{"compound": "a Ge dangling bond (backed by three Ge) with Sb in place of the Ge near the interface of GeO2 on Ge(001)", "system": "1.4 Å into the Ge from interface 2", "method": "HISS", "remark": "one site in one model; not checked against measurements", "passivation reaction energy (negative if exothermic) exchanging atoms with rhombohedral Sb and Ge (Fermi level at mid-gap of Ge) [eV]": -0.81}